Simulation summary

amorphous HfO2 with 6.7 OH per 100 Å² of surface, reaction O-H* + Hf(NMe2)4 → O-Hf(NMe2)3* + HNMe2 (Hf(NMe2)4 = tetrakis(dimethylamido)hafnium) at a full inhibitor layer of dichlorodimethylsilane (bound by SiMe2Cl2 + H* → SiC2H6Cl* + HCl; 3.3 per nm²), less one molecule per cell,, 1.19 nm² cell; optB88-vdW//r2SCAN+rVV10 (remark: not checked against measurements; one patch of a glass that a learned potential made); energy of the adsorbed products relative to the separated reactants -1.37 eV; overall energy change of reaction from isolated reactants to isolated products -1.18 eV